Simulation summary

Q: What does PET-MAD-S 1.6 (machine-learned potential) give for Zn substituting for Li in LiNb3O8 (P21/m) (1 in 4)?
A: The substitution energy is 1.80 eV.

Q: What does HSE06 give for VAu8 (I4/mmm) (remark: not the ground state; doubtful: it includes the strain energy of another functional's geometry)?
A: The formation energy is -0.07 eV/atom.

Task: estimate the r²SCAN result for Co3 Ta1 Ti2(0 0 1) surface (Imma, orthorhombic) (film thickness 17.6 Å).
Answer: density of states within about 0.2 eV of the Fermi level 0.831 states/eV per atom

Task: estimate the r²SCAN result for KTl (P63/mmc).
Answer: lattice constant a 5.379 Å, lattice constant c 12.44 Å, density 5.187 g/cm³, mean distance to the nearest neighbour 3.392 Å and shortest distance between two atoms 3.106 Å